Calculated properties

zinc germanium dinitride (ZnGeN$_{2}$) in R3m, no. 160, P = 3 GPa by GGA-PBEsol -> relative volume variation -1.713 %
CdZnAsCl in R3m, no. 160, P = 1 GPa by GGA-PBEsol -> relative volume variation -3.003 %
InBAsSb in R3m, at 2 GPa by GGA-PBEsol -> relative volume variation -2.897 %
SnMgO2 in P4mm, at 2 GPa by r²SCAN+D3(BJ) -> relative volume variation -7.265 %
L10 NiFe in P4/mmm, at 10 GPa by GGA-PBE -> relative volume variation -4.672 %
Li$_{2}$TaNbO$_{6}$ in P4/m, no. 83, P = 5 GPa by GGA-PBE -> relative volume variation -3.153 %
InGaSSe in P-6m2, no. 187, P = 4 GPa by PBE+D3(BJ) -> relative volume variation -9.034 %
HfWO$_{5}$ in I4mm, no. 107, P = 6 GPa by GGA-PBE -> relative volume variation -4.543 %
Mo$_{3}$O in P-31c, no. 163, P = 3 GPa by GGA-PBEsol -> relative volume variation -1.087 %
RePt$_{9}$ in P-6m2, no. 187, P = 3 GPa by DFT-LDA -> relative volume variation -0.963 %
Y2CoAl8 in P4/mmm, at 10 GPa by GGA-PBE -> relative volume variation -9.077 %
NaLaHf$_{2}$O$_{6}$ in P4/mmm, no. 123, P = 9 GPa by GGA-PBE -> relative volume variation -4.720 %
Ba$_{3}$SrH$_{6}$N$_{2}$Se$_{12}$ in P-6, no. 174, P = 2 GPa by r²SCAN -> relative volume variation -6.394 %
lanthanum silver oxysulfide (LaAgOS) in P3m1, no. 156, P = 1 GPa by GGA-PBEsol -> relative volume variation -1.146 %
Mg$_{6}$Sb$_{3}$As in R-3m, no. 166, P = 1 GPa by r²SCAN -> relative volume variation -2.064 %
CdZn$_{5}$O$_{6}$ in P3m1, no. 156, P = 12 GPa by GGA-PBE -> relative volume variation -8.005 %
CoAg in R-3m, at 3 GPa by GGA-PBE -> relative volume variation -2.229 %
Pb$_{3}$Zr$_{2}$O$_{7}$ in I4/mmm, no. 139, P = 12 GPa by r²SCAN -> relative volume variation -6.771 %
LiHTa$_{2}$O$_{6}$ in R3, no. 146, P = 10 GPa by GGA-PBE -> relative volume variation -5.296 %
InTlBi$_{2}$ in P3m1, no. 156, P = 3 GPa by GGA-PBEsol -> relative volume variation -7.241 %
HfNbN2 in P-6m2, at 15 GPa by GGA-PBEsol -> relative volume variation -4.315 %
α-magnesium metal, P = 4 GPa by r²SCAN -> relative volume variation -8.060 %
Lu4Ti3O12 in R-3, at 16 GPa by r²SCAN -> relative volume variation -7.955 %
nickel (Ni) in I4/mmm, no. 139, P = 2 GPa by DFT-LDA -> relative volume variation -0.790 %
tantalum(V) oxide (Ta$_{2}$O$_{5}$) in I4/mmm, no. 139, P = 10 GPa by GGA-PBE -> relative volume variation -6.460 %
TiPbCSn in P3m1, no. 156, P = 1 GPa by GGA-PBEsol -> relative volume variation -1.321 %
Hg$_{6}$PAs in P-6m2, no. 187, P = 2 GPa by PBE+D3(BJ) -> relative volume variation -3.506 %
In$_{2}$NiSn in P3m1, no. 156, P = 8 GPa by GGA-PBE -> relative volume variation -12.00 %
Hf3Zr2N5 in R-3m, at 4 GPa by r²SCAN -> relative volume variation -1.404 %
scandium orthoniobate (ScNbO$_{4}$) in P-4m2, no. 115, P = 20 GPa by GGA-PBE -> relative volume variation -9.230 %
hexagonal rhenium diboride, P = 1.5 GPa by r²SCAN -> relative volume variation -0.422 %
KTaS$_{3}$ in R3m, no. 160, P = 2 GPa by r²SCAN -> relative volume variation -3.210 %